Calculated properties

| formula | symmetry | theory | remark | result |
|---|---|---|---|---|
| orthorhombic Ag3Sn(100)/orthorhombic AlGaN2(010) [wurtzite (10-10)] interface | - | r2SCAN+rVV10 | this method failed a lab check: work of separation | work of separation 1.58 J/m^2 |
| hexagonal GaN(0001)A/hexagonal BN(0001) interface | - | r2SCAN+rVV10 | - | work of separation 0.597 J/m^2; shortest interatomic distance across the interface 1.58 Å; interface dipole (ID) -0.465 eV |
| Ca2TbMgMn3As3O3 | P4/nmm | r2SCAN | - | ΔH_f -1.89 eV atom⁻¹ |
| rhombohedral Ti5Al2C3(0001)/trigonal BaMg2As2(0001) interface | - | r2SCAN+rVV10 | - | shortest interatomic distance across the interface 2.72 Å; interface dipole (ID) 2.03 eV |